DFT results

Formula & Space group & Functional & Cell volume per atom [Å³/atom] \\
\hline
CeNiSn2 & No. 63 & r²SCAN & 23.1 \\